CsKAgPO$_4$ [Pnma, No. 62]; HSE06; calculated energy band gap: 3.95 eV
tuite (TCP); DD-r2SCANH; calculated energy band gap: 9.46 eV
Tl3BiI6 [P21/c]; DD-RSH-CAM with spin-orbit coupling; calculated energy band gap: 2.62 eV
Li2CaSiO4 [I-42m]; HSE06; calculated energy band gap: 7.23 eV
K$_2$BiNbO$_6$ [R3, No. 146]; r2SCAN; calculated energy band gap: 1.75 eV
Cs$_3$ReO$_5$ [P3$_1$21, No. 152]; HSE06; calculated energy band gap: 4.31 eV
LiMgInTeO$_6$ [R3, No. 146]; r2SCAN; calculated energy band gap: 2.73 eV
gamma-sodium metaaluminate; r2SCAN; calculated energy band gap: 4.45 eV
ordered GaSb$_{0.2}$As$_{0.8}$ [P2$_1$, No. 4]; HSE06; calculated energy band gap: 1.28 eV
Ag2HfO3 [C2/m]; HSE06; calculated energy band gap: 2.70 eV
Pt7RhO15F [P31]; B3LYP; calculated energy band gap: 1.14 eV
scandium monoiodide (ScI) [P4/nmm, No. 129]; r2SCAN+rVV10; calculated energy band gap: 0.11 eV
SrNb$_3$O$_6$ [P6$_3$22, No. 182]; r2SCAN; calculated energy band gap: 0.00 eV
ordered In$_{0.25}$Ga$_{0.25}$Al$_{0.5}$Sb [I-4, No. 82]; r2SCAN; calculated energy band gap: 0.98 eV
CsHf9In2Bi3 [P-3m1]; r2SCAN+rVV10; calculated energy band gap: 0.00 eV
Ga$_2$ZrSe$_2$S$_2$ [P3m1, No. 156]; HSE06; calculated energy band gap: 1.33 eV
Zr$_2$Fe$_3$Ni [Pmma, No. 51]; r2SCAN; calculated energy band gap: 0.00 eV
Zr$_3$Al$_3$C$_5$ [P6$_3$/mmc, No. 194]; HSE06; calculated energy band gap: 0.00 eV [measured: band gap = 0 eV (metallic, no gap)]
NaAlSiTeSe3 [P1]; HSE06; calculated energy band gap: 2.55 eV
Ba$_8$Zn$_4$TaW$_3$O$_{24}$ [Pm-3m, No. 221]; r2SCAN; calculated energy band gap: 0.00 eV
lithium dichromate (Li$_2$Cr$_2$O$_7$) [P-1, No. 2]; HSE06; calculated energy band gap: 3.83 eV
GdIn17As6TeSe35 [P1]; HSE06; calculated energy band gap: 1.45 eV
SrLa2O4 [P3m1]; HSE06; calculated energy band gap: 4.93 eV
LiBiO3 [R3c]; HSE06; calculated energy band gap: 1.84 eV [measured: LiBiO3 (Pccn): optical gap = 1.7 eV (diffuse reflectance)]
BiCuS$_2$ [C2/m, No. 12]; HSE06; calculated energy band gap: 1.19 eV [measured: BiCuS2 (Pnma): band gap = 1.65 eV (approximate value)]
Ba$_2$Mg$_2$As$_2$Se [R-3m, No. 166]; HSE06; calculated energy band gap: 1.83 eV
ZrTe$_2$O$_8$ [P2, No. 3]; evGW0; calculated energy band gap: 5.30 eV
Ca2SnSe3 [C2/m]; DD-r2SCANH with spin-orbit coupling; calculated energy band gap: 2.66 eV
LiAlSn2(BO3)4 [R-3]; r2SCAN; calculated energy band gap: 3.77 eV
Cu$_6$RuV$_8$ReO$_{32}$ [C2/m, No. 12]; r2SCAN+U+rVV10; calculated energy band gap: 0.00 eV
BaAu$_2$Te$_2$ [Fmmm, No. 69]; HSE06; calculated energy band gap: 1.20 eV
Sr$_3$Ni$_2$O$_6$ [R-3c, No. 167]; HSE06; calculated energy band gap: 2.91 eV